First-principles data

| Formula | Functional | Remark | Result |
|---|---|---|---|
| Sb<sub>2</sub>O<sub>3</sub>(100) with a Hf(0001) overlayer | r²SCAN+rVV10 with HSE06 band edges | - | electron barrier 1.01 eV |
| ScCu<sub>2</sub>Ga deposited on Cd<sub>2</sub>SeTe(001) | r²SCAN with HSE06 band edges | this method failed its lab check | electron barrier -0.30 eV; hole barrier 1.40 eV |